Calculated properties

Q: What does r2SCAN give for an O atom (bonded to 1 In and 3 Zn at 1.89 to 2.11 Å) in amorphous indium-zinc oxide (1:3 In:Zn) (quenched, defect-free, sample ID 6) (remark: such values missed their lab check; a learned potential made the glass; the sign means little, as η is near 1)?
A: The quadrupole coupling C_Q of ¹⁷O is 2.15 MHz and the field-gradient asymmetry η is 0.93.

Task: estimate the ωB97X-D3(BJ) result for RuH2Cl2 + SiH4 → RuH3Cl + SiH3Cl (gas-phase ligand exchange).
Answer: Ru-Cl distance (reacting bond in the first reactant) 2.19 Å, Ru-Cl Mayer bond order (reacting bond in the first reactant) 1.07, Hirshfeld charge on the Ru in the first reactant 0.44 e, Si-H distance (reacting bond in the second reactant) 1.48 Å, Si-H Mayer bond order (reacting bond in the second reactant) 0.96 and Hirshfeld charge on the Si in the second reactant 0.29 e

Task: estimate the r2SCAN result for an In atom (bonded to 5 O and 1 H; to 5 O without the defect; 1.95 Å from the defect) at interstitial H (charge -1; as H on metal; nearest metals Ga at 1.9 Å, In at 1.9 Å, Ga at 3.0 Å, Ga at 3.2 Å and Ga at 3.3 Å) in a-In–Ga–Zn–O with cation ratio In:Ga:Zn = 2:3:1 (remark: such values missed their lab check, which had only other elements; a learned potential made the glass; usually not the lowest form at this charge).
Answer: quadrupole coupling C_Q of ¹¹⁵In 212 MHz and field-gradient asymmetry η 0.75

Task: estimate the r2SCAN result for an O atom (bonded to 2 In and 1 Ga; 2.35 Å from the defect) at interstitial H (charge -1; as a hydroxyl; nearest metals Ga at 2.4 Å, Ga at 2.5 Å, In at 2.6 Å, In at 2.9 Å and Ga at 3.3 Å) in a-In–Ga–Zn–O with cation ratio In:Ga:Zn = 3:2:1 (remark: such values missed their lab check; a learned potential made the glass; metals trap two of the electrons, and in HSE06 such forms are almost never as stable as charge +1).
Answer: quadrupole coupling C_Q of ¹⁷O -4.51 MHz and field-gradient asymmetry η 0.73